- tetragonal scheelite BiVO₄, (001) surface plane, terminated by 2 O, with BiV beneath, from the bulk band edges: HSE06 E_vac − E_VBM 7.9 eV
- half-Heusler TiRhSb (F4̄3m), (110) surface plane, TiRhSb-terminated, with TiRhSb beneath, from the bulk band edges: HSE06 E_vac − E_VBM 4.6 eV
- Ba₂TaO₅ (Pnma), (001) surface plane, Ba-terminated, with O beneath, from the bulk band edges: HSE06 E_vac − E_VBM 5.1 eV
- Zr₃GeO₈ (I4̄2m), (001) surface plane, terminated by 2 O, with ZrGe beneath, from the bulk band edges: r2SCAN E_vac − E_VBM 7.9 eV
- minyulite (KAl₂(PO₄)₂(OH)·4H₂O), (010) surface plane, O-terminated, with H, O (out of OH), H (out of OH) and O beneath, from the bulk band edges: HSE06 E_vac − E_VBM 8.2 eV
- kotoite-type Cd₃(BO₃)₂, (001) surface plane, Cd-terminated, with 2 O beneath, from the bulk band edges: r2SCAN E_vac − E_VBM 5.2 eV
- Na₂Li₂B₂O₅ (Cmcm), (110) surface plane, terminated by half a layer of Na, with Na beneath, from the bulk band edges: HSE06 E_vac − E_VBM 5.4 eV
- HfOS (P2₁3), (210) surface plane, O-terminated, with OS beneath, from the bulk band edges: HSE06 E_vac − E_VBM 7.3 eV
- Sr₂MgTeO₆ (C2/m), (001) surface plane, terminated by half a layer of Mg, with O beneath, from the bulk band edges: HSE06 E_vac − E_VBM 5.3 eV
- Ba₃MgPtO₆ (R3̄c), (101̄1) surface plane, Ba-terminated, with O beneath, from the bulk band edges: HSE06 E_vac − E_VBM 4.5 eV
- AgMg₂AlS₄ (I4̄2m), (101) surface plane, terminated by half a layer of Ag, with S beneath, from the bulk band edges: HSE06 E_vac − E_VBM 6.7 eV
- β-InSe (P6₃/mmc), (0001) surface plane, Se-terminated, with In beneath, from the bulk band edges: r2SCAN+rVV10 E_vac − E_VBM 5.5 eV